DFT results

CaRu2O6 (space group P-31m), at T = 300 K by r2SCAN → median group velocity of heat-carrying phonons along the direction of highest thermal conductivity 2.3 km s⁻¹, median lifetime of the phonons responsible for heat conduction along the easiest heat-flow direction 7.6 ps
WMoTe4 (space group P-6m2), at 300 K by r2SCAN+rVV10 → median group velocity of heat-carrying phonons along the direction of highest thermal conductivity 1.8 km s⁻¹, median lifetime of the phonons responsible for heat conduction along the easiest heat-flow direction 42 ps
1T-ZrSe2 (space group P-3m1), at T = 600 K by r2SCAN+rVV10 → median speed of heat-carrying phonons along the lowest-κ direction 1.6 km s⁻¹, τ_median of heat carriers along the axis of smallest κ 21 ps
BaMg2(PO4)2 (space group R-3), at T = 300 K by r2SCAN → median group velocity of heat-carrying phonons along the direction of highest thermal conductivity 2.4 km s⁻¹, median lifetime of the phonons responsible for heat conduction along the easiest heat-flow direction 2.3 ps